Simulation summary

Within rev-vdW-DF2, PNO$_{2}$Cl$_{6}$ (space group C2/m, No. 12) is found to have a density of 2.297 g/cm³, a mean distance to the nearest neighbour of 1.861 Å, a lattice constant b of 6.644 Å, a β of the conventional cell of 101.0 ° and a mean distance from the Cl site to its first shell of neighbours of 2.170 Å.